DFT results

tetragonal Sr2Au4ZnGa3 (space group P-4m2) by r2SCAN -> bulk modulus 78 GPa
monoclinic Tl2IrBr2Cl4 (space group C2/m) by r2SCAN -> mean spins with what they induce (Ir) 0.99 μB
triclinic C8H5N4NaO4 (space group P-1) by r2SCAN+rVV10 -> electrons per atom (filled shells, H 1s) 0.4, band centre from the valence band top (filled shells, H 1s) -7.34 eV
CaBi2RuO6 (space group C2) by r2SCAN -> elastic constant (C11) 181 GPa, elastic constant (C12) 29.6 GPa, elastic constant (C13) 36.3 GPa, elastic constant (C22) 81.1 GPa, elastic constant (C23) 33.9 GPa, elastic constant (C33) 110 GPa
hexagonal BaNb3S6 (space group P6_3/mcm) by r2SCAN -> interband ε2 (3 eV) 8.0, interband ε2 (5 eV) 11
tetragonal Sc4PdCu3 (space group P4/mmm) by r2SCAN -> states at the Fermi level 0.68 per eV per atom
orthorhombic CaZnF4 (space group Cmc2_1) by r2SCAN -> nearest neighbours (Zn–F) 1.95 Å, nearest neighbours (Ca–F) 2.27 Å
rhombohedral K4SrCl6 (space group R-3c) by r2SCAN+rVV10 -> volume 30.1 Å³ per atom
antiperovskite Sc3PbB by r2SCAN (remark: metallic, and in good metals electrons carry most of the heat) -> bulk over shear modulus 1.17, longitudinal sound speed 5.60 km/s, transverse sound speed 3.54 km/s, mean sound speed 3.90 km/s, Debye temperature 425 K, minimum lattice thermal conductivity 0.95 W/(m K)
Mo2Ru5GaB2 (space group P4/mbm) by r2SCAN -> resistivity times mean free path along worst axis 106 ×10⁻¹⁶ Ω m²
monoclinic C2H5NaO6P2Zn (space group P2_1/c) by HSE06 -> computed band gap 6.58 eV
orthorhombic TiSnO4 (space group Cmmm) by GW (G0W0@r2SCAN) -> computed band gap 3.67 eV
monoclinic Ce2AgBr8 (space group C2/m) by r2SCAN+rVV10 -> spin polarisation of current 100 %
tetragonal Zr2Ni9Ga (space group P4/mmm) by r2SCAN -> states at the Fermi level 0.40 per eV per atom
tetragonal Zr5RhCu4 (space group P4/mmm) by r2SCAN -> shear modulus 37.4 GPa, Young's modulus 103 GPa, Poisson ratio 0.37, density 7.76 g/cm³, hydrostatic bulk modulus 133 GPa, universal anisotropy index 0.39
Ca3Ga2Sn4 (space group C2/m) by r2SCAN -> bulk modulus 44 GPa